At the RPBE ΔSCF on r²SCAN+rVV10 geometries level, a surface Mo atom (bonded to H and 10 Mo, and to 2 C of the adsorbate; 0.1 Å above the adsorbate-free surface's top heavy atom) beside reacted EtI (split into C2H5 (on Mo) and I (on Mo)) on clean (110) surface of molybdenum (adsorbate coverage of 0.89 per nm²) (remark: its lab check passed, but had no case like this; other products may be lower) shows a Mo 3d5/2 BE (vs. EF, one-point calibration to experiment) of 227.85 eV and a molybdenum 3d5/2 core-electron binding energy shift (ΔCEBE) from the same level in the substrate of -0.05 eV.